WMoSe4 (P-6m2), neutral Se vacancy (next to 3 W), 24-atom cell by GFN1-xTB (tight binding) → theoretical electronic gap between occupied and empty levels 0.178 eV
(100)-oriented SiGe surface (No. 45), 10.2 Å layer with hydrogen surface passivation by PBEsol → ionisation energy 4.09 eV
(11-20)-oriented InAuCuSb surface (No. 156), 6.5 Å thick by PBEsol → density of states within about 0.2 eV of the Fermi energy 0.550 states/eV per atom
In2AlGa3N6 (No. 8) by PBEsol+D3(BJ) → electron effective mass 0.14 m0
Fe2Mn (No. 164) by PBEsol (remark: not the ground state; doubtful) → density of states within about 0.4 eV of the Fermi energy 1.469 states/eV per atom, spin polarization near E_F -6.02 %, largest atomic spin magnetic moment 0.846 μ_B
AlB3N2P2 (Cm), sheet, 1 layer by r2SCAN+D3(BJ) (remark: doubtful: it includes the strain energy of another functional's geometry) → formation energy -0.36 eV per atom
Pd3Li (No. 221), arsenic atom occupying a lithium lattice site (AsLi), 1/8 substitution by revPBE (remark: doubtful: it includes the strain energy of another functional's geometry) → substitution energy E_sub 0.16 eV
Ge4STe3 (No. 8) by RPBE (remark: doubtful: it includes the strain energy of another functional's geometry) → formation energy -0.09 eV per atom